Simulation summary

Crystal & System & Functional & Remark & Initial-state O 1s binding-energy shift (relative to its element's mean in the defect-free film) [eV] & Initial-state O 1s binding-energy shift (relative to the same atom without the defect) [eV] \\
\hline
amorphous InGaZnO$_{4}$ (a-InGaZnO$_{4}$) & O atom (bonded to 3 In; 1.56 Å from the defect) at an O vacancy holding two H (charge +2; as one H on metal and a hydroxyl; the missing O was bonded to 1 In, 1 Ga and 1 Zn; nearest metals Zn at 1.9 Å, Ga at 2.0 Å, In at 2.5 Å, Ga at 2.7 Å and Ga at 3.1 Å) & r2SCAN & not checked against measurements; a learned potential made the glass; without the cell's charged background, about 0.2 eV higher per unit of positive charge; with the core hole its sign may differ & -0.38 & 0.50 \\